Computed values

KPtSn3 [I4mm] was studied in r2SCAN, where its ρλ figure of merit along the worst transport axis equals 20.9 ×10⁻¹⁶ Ω m².
Y2NbIr4Ga3 [P-4m2] was studied in r2SCAN, where its ρλ figure of merit along the worst transport axis equals 27.3 ×10⁻¹⁶ Ω m².
Within r2SCAN, LaFeNiSi2 [I-4m2] is found to have a ρλ figure of merit along the worst transport axis of 23.6 ×10⁻¹⁶ Ω m².
Within r2SCAN, La2CoAgN [P4/mmm] is found to have a ρλ figure of merit along the worst transport axis of 25.0 ×10⁻¹⁶ Ω m².
Within r2SCAN, Pd12SiBi3 [P4/mmm] is found to have a ρλ figure of merit along the worst transport axis of 20.0 ×10⁻¹⁶ Ω m².
Sc2Mg [I4/mmm] was studied in r2SCAN, where its ρλ figure of merit along the worst transport axis equals 28.3 ×10⁻¹⁶ Ω m² and its spin polarization of the current equals -25 %.
V2Fe2Au [P4/mbm] was studied in r2SCAN, where its ρλ figure of merit along the worst transport axis equals 21.8 ×10⁻¹⁶ Ω m² and its spin polarization of the current equals -25 %.
Rh5Ga2Sb [Pbam] was studied in r2SCAN, where its ρλ figure of merit along the worst transport axis equals 23.5 ×10⁻¹⁶ Ω m² and its spin polarization of the current equals 2 %.
Within r2SCAN, Zr2Cr3Fe [C2/m] is found to have a ρλ figure of merit along the worst transport axis of 18.1 ×10⁻¹⁶ Ω m² and a spin polarization of the current of -16 %.
La2Ru2GaSn [Cm] was studied in r2SCAN, where its ρλ figure of merit along the worst transport axis equals 27.8 ×10⁻¹⁶ Ω m².
LaNi2GaSn [P4/nmm] was studied in r2SCAN, where its ρλ figure of merit along the worst transport axis equals 19.0 ×10⁻¹⁶ Ω m².
Within r2SCAN, Ca3RhAg2 [Cmmm] is found to have a ρλ figure of merit along the worst transport axis of 20.8 ×10⁻¹⁶ Ω m².
Ba3Sr4Mg [P4/mmm] was studied in r2SCAN, where its ρλ figure of merit along the worst transport axis equals 118 ×10⁻¹⁶ Ω m² and its spin polarization of the current equals 14 %.
Within r2SCAN, ZrMoP [P-62m] is found to have a ρλ figure of merit along the worst transport axis of 41.4 ×10⁻¹⁶ Ω m².
CaY2InO [P4/mmm] was studied in r2SCAN, where its ρλ figure of merit along the worst transport axis equals 37.9 ×10⁻¹⁶ Ω m².
Within r2SCAN, RhAg8 [I4/mmm] is found to have a ρλ figure of merit along the worst transport axis of 14.1 ×10⁻¹⁶ Ω m².